RhFeTa4 [P4/mcc] by OFR2 (remark: doubtful: it includes the strain energy of another functional's geometry) => ΔE_f -0.2 eV/atom
Sn4SO2Se3Te2 [Pm] by MACE-MPA-0 (machine-learned potential) (remark: doubtful: it includes the strain energy of another functional's geometry) => enthalpy of mixing ΔH_mix from the Pm end members Sn4S3Se3Te2 and Sn4O3Se3Te2 12.37 meV/atom